Calculated properties

The O(N)-Y(Al) complex in wurtzite AlN (P6_3mc) (charge +1, atom: N with 3 Al at 1.87 to 1.88 Å and 1 Y at 2.19 Å, 2.2 Å from the defect) was studied in r2SCAN, where its QTAIM atomic charge of N in the ground state equals -2.28 e and its change in N Bader charge relative to the perfect crystal equals 0.12 e.
An N atom (in C6H18N3Zr; bonded to 2 C and Zr; accepting an H bond from O; one of 3 alike) of the adsorbed product of the step O-H* + Zr(NMe2)4 → O-Zr(NMe2)3* + HNMe2 on hydroxylated hexagonal La2O3(0001) (10.0 OH/nm²) (surface coverage 0.83 nm⁻²) was studied in r²SCAN on r²SCAN+rVV10 geometries (remark: one of several forms of this termination; the surface is metastable, as it has a lower form; the product may have lower forms), where its Q_Bader of N (ground state) equals -1.30 e and its range of initial-state N 1s core-level shifts among like atoms (max − min) equals 0.25 eV.
Within r²SCAN on r²SCAN+rVV10 geometries, an N atom (bonded to 2 C and Ta, and to Hf of the surface; N-C 1.49 Å, N-Ta 2.08 Å, N-surface Hf 2.36 Å) of intact adsorbed Ta(NMe2)5 on fluorinated m-HfO2(-111) slab with 18.3 F atoms per nm² of surface (surface coverage 0.76 nm⁻²) (remark: the surface is metastable, as it has a lower form; a bond of the surface opens) is found to have a Q_Bader of N (ground state) of -1.28 e, a net Bader charge of the core-ionized nitrogen atom, core-hole charge included of -1.20 e and a Bader electrons gained by the adsorbate upon core-hole creation (overestimates the charge transfer) of 0.14.
Li on Ga's site next to Si on Ga's site in wurtzite GaN (P63mc) (charge -1, atom: N with 1 Si at 1.72 Å, 2 Ga at 1.93 Å and 1 Li at 2.13 Å, 1.7 Å from the defect) was studied in r2SCAN, where its QTAIM atomic charge of N in the ground state equals -1.93 e and its change in N Bader charge relative to the perfect crystal equals -0.32 e.